DFT results

ordered Ta0.5Nb0.5C (space group R-3m), (11-20)-oriented surface, 6.3 Å slab by DFT (PBE) → mean nearest-neighbor separation 2.129 angstrom, extent of the slab's atomic coordinates along the surface normal 4.738 angstrom, shortest interatomic distance d_min 2.073 angstrom